| compound | space group | system | functional | remark | result |
|---|---|---|---|---|---|
| tetragonal Cu8O7 | I-4m2, no. 119 | neutral Cu vacancy (VCu) (3-fold site), 30-atom cell | r2SCAN | - | average DOS within approximately ±0.4 eV of the Fermi level 0.280 states/eV per atom; largest atomic spin magnetic moment 0.643 Bohr magnetons |
| tetragonal Ca2Pd4Ga3Sb | P-4m2, no. 115 | - | r2SCAN | - | average DOS within approximately ±0.4 eV of the Fermi level 0.428 states/eV per atom |
| orthorhombic PdInPb | Ima2, no. 46 | - | PBEsol | - | average DOS within approximately ±0.4 eV of the Fermi level 0.385 states/eV per atom; modulus of rigidity (Hill average) 30.78 GPa; E_VRH 82.53 GPa; ω_max(Γ) of the simulation cell 184.6 cm-1; mixing energy relative to PdIn2 and PdPb2 in the I4/mcm structure 2.889 meV/atom; νH 0.341 |
| NbIrNiZn | I-4m2 | - | mBEEF | doubtful: the average over energy may be far from the value at the Fermi level itself, and can even change the other way | average DOS within approximately ±0.4 eV of the Fermi level 0.534 states/eV per atom |
| rhombohedral Co3Cu4 | R3, no. 146 | - | v2-sregTM | - | average DOS within approximately ±0.4 eV of the Fermi level 0.737 states/eV per atom; electron spin polarization in an energy window around EF -58.32 %; largest atomic spin magnetic moment 1.671 Bohr magnetons |
| tetragonal Ti2VMo5 | I4/mmm, no. 139 | - | r2SCAN+D3(BJ)-ATM | - | average DOS within approximately ±0.4 eV of the Fermi level 1.007 states/eV per atom |
| trigonal AuAg8In3 | P3m1, no. 156 | - | rMS-RPBEl | doubtful | average DOS within approximately ±0.4 eV of the Fermi level 0.246 states/eV per atom |
| IrSn2 | Fm-3m | - | AM05 | - | average DOS within approximately ±0.4 eV of the Fermi level 0.447 states/eV per atom |
| cubic Co2FeSi | Fm-3m, no. 225 | Ge replacing Fe (GeFe), 1 in 8 | PBEsol | - | average DOS within approximately ±0.4 eV of the Fermi level 1.091 states/eV per atom; electron spin polarization in an energy window around EF -66.55 %; net spin magnetic moment per cell 38.53 Bohr magnetons; largest atomic spin magnetic moment 2.752 Bohr magnetons |
| La2Te5 | P21/m | Se substituting for Te (site 5 of 5), 1 in 20 | vdW-DF-cx | - | average DOS within approximately ±0.4 eV of the Fermi level 0.264 states/eV per atom |
| cubic Ni3In7 | Im-3m, no. 229 | - | HSEsol | - | average DOS within approximately ±0.4 eV of the Fermi level 0.202 states/eV per atom |
| trigonal Sc3HfC2S2 | P3m1, no. 156 | P replacing S (PS) (next to 3 Hf and 3 Sc), 1 in 8 | PBEsol | - | average DOS within approximately ±0.4 eV of the Fermi level 0.227 states/eV per atom |
| orthorhombic ZrCuGa | Pnma, no. 62 | Fe replacing Cu (FeCu), 1 in 8 | r2SCAN+rVV10 | - | average DOS within approximately ±0.4 eV of the Fermi level 0.602 states/eV per atom |
| MgSc2Co | P4/mmm | Hf substituting for Sc, 1 in 16 | HISS | doubtful: the average over energy may be far from the value at the Fermi level itself, and can even change the other way | average DOS within approximately ±0.4 eV of the Fermi level 0.271 states/eV per atom; electron spin polarization in an energy window around EF 66.22 % |
| monoclinic Sc4O | C2/c, no. 15 | Lu replacing Sc (LuSc) (14-fold site), 1 in 24 | r2SCAN | - | average DOS within approximately ±0.4 eV of the Fermi level 1.328 states/eV per atom |
| trigonal NbMoSi2C4 | P3m1, no. 156 | Al replacing Mo (AlMo), 1 in 4 | HSE06 | - | average DOS within approximately ±0.4 eV of the Fermi level 0.285 states/eV per atom |
| trigonal Y9In3N2 | P-3m1, no. 164 | Fe replacing In (FeIn) (site 2 of 2), 1 in 6 | r2SCAN | - | average DOS within approximately ±0.4 eV of the Fermi level 0.623 states/eV per atom; electron spin polarization in an energy window around EF -17.09 %; net spin magnetic moment per cell 0.405 Bohr magnetons; largest atomic spin magnetic moment 3.253 Bohr magnetons |
| orthorhombic Nb2IrPdSi2 | Pmc21, no. 26 | - | r2SCAN | - | average DOS within approximately ±0.4 eV of the Fermi level 0.465 states/eV per atom |
| HfGa2-type TiAl2 | - | Nb replacing Al (NbAl) (next to 8 Al and 4 Ti), 1 in 16 | PBEsol | - | average DOS within approximately ±0.4 eV of the Fermi level 0.522 states/eV per atom |
| AgRh3Pt5 | Fmm2 | - | vdW-DF-cx | - | average DOS within approximately ±0.4 eV of the Fermi level 1.615 states/eV per atom |
| AlB2-type niobium diboride | - | Au replacing Nb (AuNb), 1 in 8 | PBEsol | - | average DOS within approximately ±0.4 eV of the Fermi level 0.315 states/eV per atom |
| CoCu4Al2 | R-3m | Fe substituting for Cu (next to 12 Cu), 25% Fe | AM05 | - | average DOS within approximately ±0.4 eV of the Fermi level 0.712 states/eV per atom; electron spin polarization in an energy window around EF -35.78 %; net spin magnetic moment per cell 3.374 Bohr magnetons; largest atomic spin magnetic moment 2.617 Bohr magnetons |
| Ru4Rh5 | I4/mmm | Pd substituting for Rh (next to 8 Rh and 4 Ru), 1 in 15 | r2SCAN | - | average DOS within approximately ±0.4 eV of the Fermi level 0.956 states/eV per atom |
| C15 NbCo2 | - | Cr replacing Co (CrCo), 1 in 16 | HSE06 | - | average DOS within approximately ±0.4 eV of the Fermi level 0.792 states/eV per atom |